With PBEsol, we obtain for rhombohedral ZrTiC (R3m) a ρ(300 K) of 22.7 uOhm cm.
With PBEsol, we obtain for hexagonal vanadium diboride (under 10 GPa) a bulk resistivity × MFP, basal plane of 7.366 10⁻¹⁶ Ω m² and a c-axis resistivity scaling figure of merit (ρ$_{0λ}$) of 6.196 10⁻¹⁶ Ω m².
With PBE, we obtain for tetragonal ZrVC$_{2}$ (P4/mmm) a near-Fermi-level density of states (DOS, window half-width ≈ 0.2 eV) of 0.495 states/eV per atom and a mean Fermi velocity ⟨v$_{F}$⟩ of 3.925 10⁵ m/s.
With PBEsol, we obtain for rhombohedral InCuO$_{2}$ (R$\bar{3}$m) (with the lattice vectors of LaCuO$_{2}$) a mean Fermi velocity ⟨v$_{F}$⟩ of 1.778 10⁵ m/s.
Calculations on cubic TiNb$_{3}$C$_{4}$ (Pm$\bar{3}$m) with PBEsol (remark: doubtful) yield a ΔE$_{mix}$ vs. Fm$\bar{3}$m TiC and Fm$\bar{3}$m NbC of -29.70 meV atom⁻¹.
Calculations on L12 MgAg$_{3}$ (-1.6% (001) biaxial strain) with PBEsol (remark: doubtful) yield an E(ε) − E(0) of 1.535 meV atom⁻¹.
With PBE, we obtain for rock-salt RbCl (Fm-3m) a bulk modulus B$_{0}$ of 14 GPa. As measured, it has a bulk modulus of 15.9 GPa (single crystal, 298 K, from single-crystal elastic constants).
Calculations on tetragonal MgZn$_{2}$SeTe$_{2}$ (I$\bar{4}$m2) with PBEsol yield a θ$_{D}$ from the mean sound velocity of 216.0 K.